At the r2SCAN+rVV10 level, Mo substituting for Fe in Mn3Fe2Ge3 (P63/mcm) (1 in 8) shows a density of states N(E) averaged over approximately EF ± 0.4 eV of 0.438 states/eV per atom, an electron spin polarization in an energy window around EF of -35.37 %, a total spin moment per cell of 56.42 μB and a highest spin moment of any atom of 3.578 μB.